Calculated properties

Within r2SCAN, triclinic ZnMoO₄·H₂O (space group P1̄, No. 2) is found to have a V/N of 12 Å³ per atom.

orthorhombic NaCuCO₃ (space group Pnma, No. 62) was studied in r2SCAN+rVV10, where its magnetization M equals 0.0 Bohr magnetons per atom.

cubic TlAg₃TiSe₄ (space group P4̄3m, No. 215) was studied in a relaxation time of 10 fs in r2SCAN with spin-orbit coupling, where its maximum n-type power factor at 600 K (τ = 10 fs) equals 25.7 μW/(cm K²) and its maximum p-type power factor at 600 K (τ = 10 fs) equals 41.0 μW/(cm K²).

tetragonal Cd₂SnSe₄ (space group P4̄2m, No. 111) was studied in DD-RSH-CAM with spin-orbit coupling, where its calculated bandgap equals 1.9 eV.